According to optB86b-vdW on r2SCAN geometries, Mn incorporated on the Al sublattice (MnAl) in OsAl in Pm$\bar{3}$m (remark: not checked against measurements) has a solution energy of Mn relative to bulk Mn and bulk Al of 0.60 eV.

According to RPBE on r2SCAN geometries, interstitial Ir in Ta2AlC in P63/mmc (remark: not checked against measurements) has a heat of solution of Ir from bulk iridium of 0.48 eV.

At the DD-PBE0 on r2SCAN geometries level, an extra Zn atom in amorphous La2Si2O7 (charge +1, Fermi level at mid-gap, mean over cells' lowest sites) (remark: not checked against measurements; a learned potential made the glass; charge or spin leaves the guest in some cells) shows an incorporation energy relative to an isolated Zn atom of -0.42 eV.

At the optB86b-vdW on r2SCAN geometries level, Pd incorporated on the Nb sublattice (PdNb) in Nb$_{4}$N$_{3}$ in I4/mmm (lowest of the nonequivalent sites, elemental-reference or zero-vacancy-energy bounds for the rich limits, equilibrium with other compounds disregarded) (remark: not checked against measurements) shows a Pd impurity formation energy in the Nb-rich limit, referenced to bulk Pd of 2.64 eV and a Pd impurity formation energy in the N-rich limit, referenced to bulk Pd of 0.63 eV.

At the optB86b-vdW on r2SCAN geometries level, Co incorporated on the Ta sublattice (CoTa) in TaN in P$\bar{6}$2m (lowest of the nonequivalent sites, elemental-reference or zero-vacancy-energy bounds for the rich limits, equilibrium with other compounds disregarded) (remark: not checked against measurements; may not be converged with the cell's size) shows a Co impurity formation energy in the Ta-rich limit, referenced to bulk Co of 3.08 eV and a Co impurity formation energy in the N-rich limit, referenced to bulk Co of 0.40 eV.

At the DFT (r2SCAN) level, interstitial Be in amorphous TiN (starting positions at the largest voids, after relaxation, mean over sites) (remark: not checked against measurements; a learned potential made the glass) shows an insertion energy relative to bulk Be of -0.22 eV.

At the RPBE on r2SCAN geometries level, Pd incorporated on the Ru sublattice (PdRu) in RuTi in Pm$\bar{3}$m (chemical potentials bounded by the elemental phases or spontaneous vacancy formation, competing compounds not considered) (remark: not checked against measurements) shows a Pd impurity formation energy in the Ru-rich limit, referenced to bulk Pd of 0.79 eV and a Pd impurity formation energy in the Ti-rich limit, referenced to bulk Pd of -0.69 eV.

According to DFT (r2SCAN), Ir incorporated on the Sc sublattice (IrSc) in ScAl in Pm$\bar{3}$m (chemical potentials bounded by the elemental phases or spontaneous vacancy formation, competing compounds not considered) (remark: not checked against measurements; may not be converged with the cell's size) has an Ir impurity formation energy in the Sc-rich limit, referenced to bulk Ir of -0.24 eV and an Ir impurity formation energy in the Al-rich limit, referenced to bulk Ir of -1.23 eV.

At the DFT (r2SCAN) level, P at a vacancy trap on the Nb sublattice of NbAl$_{3}$ in I4/mmm (P coordinated by 8 Al, vacancy formation energy included, P referenced to P2 gas and removed Nb to elemental Nb) (remark: not checked against measurements) shows a heat of solution without zero-point correction of 2.27 eV and an E$_{sol}$ (with ZPE) of 2.29 eV.

At the PBEsol on r2SCAN geometries level, Sc incorporated on the Ru sublattice (ScRu) in Ru$_{2}$Al$_{3}$ in I4/mmm (remark: not checked against measurements) shows a solution energy of Sc relative to bulk Sc and bulk Ru of 1.19 eV.

According to HSE06 on r2SCAN geometries, interstitial Zr in amorphous HfO$_{2}$ (net charge +1, Fermi energy at midgap, cell average over ground-state sites) (remark: not checked against measurements; a learned potential made the glass; charge or spin leaves the guest in some cells) has an incorporation energy relative to an isolated Zr atom of -6.25 eV.

At the PBEsol on rescaled r2SCAN geometries level, interstitial B in Zr in P63/mmc (most stable site, B next to 6 Zr, B taken from α-rhombohedral B) (remark: the same calculation in r2SCAN missed its lab check on heats of solution) shows a heat of solution without zero-point correction of -0.45 eV.

At the DFT (r2SCAN) level, a-C:H (36% H) containing one added Ni atom (net charge -1, Fermi energy at midgap, cell average over ground-state sites) (remark: not checked against measurements; the glass is a bond-switching model) shows an insertion energy relative to bulk Ni of 2.18 eV and an incorporation energy relative to an isolated Ni atom of -2.41 eV.

According to DFT (r2SCAN), Ti dissolved interstitially in a-SiCN:H with 39% H (net charge +3, Fermi energy at midgap, cell average over ground-state sites) (remark: not checked against measurements; the glass is a bond-switching model; the glass settled further in some cells) has an insertion energy relative to bulk Ti of 4.57 eV and an incorporation energy relative to an isolated Ti atom of -0.07 eV.

At the DFT (r2SCAN) level, Ar at an interstitial site ($\mathrm{Ar_{i}}$) in WC in P$\bar{6}$m2 (Ar replaces C and the displaced C goes off-lattice (lowest-energy site), 6 W/9 C neighbours, vs. Ar gas) (remark: not checked against measurements; the small cell strains the interstitial, raising its energy) shows a heat of solution without zero-point correction of 16.60 eV and an E$_{sol}$ (with ZPE) of 16.66 eV.

At the DD-PBE0 on r2SCAN geometries level, an extra Sb atom in organosilicate glass (SiCOH) with one methyl group to three Si (charge 0, mean over cells' lowest sites) (remark: not checked against measurements; the glass is a bond-switching model) shows an incorporation energy relative to an isolated Sb atom of -0.16 eV.

According to RPBE on r2SCAN geometries, Hf incorporated on the Mo sublattice (HfMo) in Mo$_{3}$Si in Pm$\bar{3}$n (remark: not checked against measurements) has a solution energy of Hf relative to bulk Hf and bulk Mo of 0.00 eV.

At the RPBE on r2SCAN geometries level, Fe incorporated on the Ni sublattice (FeNi) in NiSi$_{2}$ in Fm$\bar{3}$m (chemical potentials bounded by the elemental phases or spontaneous vacancy formation, competing compounds not considered) (remark: not checked against measurements) shows a Fe impurity formation energy in the Ni-rich limit, referenced to bulk Fe of -0.53 eV and a Fe impurity formation energy in the Si-rich limit, referenced to bulk Fe of -1.47 eV.

At the optB86b-vdW on r2SCAN geometries level, Sc incorporated on the Ir sublattice (ScIr) in IrAl in Pm$\bar{3}$m (remark: not checked against measurements; may not be converged with the cell's size) shows a solution energy of Sc relative to bulk Sc and bulk Ir of 1.57 eV.

According to r2SCAN on r2SCAN+rVV10 geometries, one triplet O2 molecule in non-crystalline Y$_{2}$Si$_{2}$O$_{7}$ (most stable site in a single supercell, center 2.44 Å from the nearest unperturbed host atom, shortest guest–host distance d(O–Y) = 2.51 Å) (remark: not checked against measurements; a learned potential made the glass; the search can miss sites where the gas takes an electron or reacts) has a solution energy E$_{sol}$ (gas-phase reference, negative = bound) of 0.51 eV.

According to optB86b-vdW on r2SCAN geometries, In incorporated on the Pt sublattice (InPt) in PtAl$_{2}$ in Fm$\bar{3}$m (remark: not checked against measurements) has a solution energy of In relative to bulk In and bulk Pt of 3.13 eV.

According to PBEsol on r2SCAN geometries, Cd at an interstitial site ($\mathrm{Cd_{i}}$) in Ta$_{2}$N in P$\bar{3}$1m (remark: not checked against measurements) has a heat of solution of Cd from bulk cadmium of 8.81 eV.